{"formula": "Sn2IrTi6", "sg": "P-62m, no. 189", "xc": "r2SCAN", "remark": "With all its spins parallel, the crystal lies 34 meV per spin above this order in r2SCAN, which is far less than in the model. So its spins don't follow the model, and none of these values can be relied on", "θCW [K]": -469}